Computed values

crystal; space group; method; calculated band gap [eV]
InTaNi2; P4/mmm; mBEEF; 0.0
K2PdMg2Cl8; C2/m, monoclinic; r²SCANh; 3.1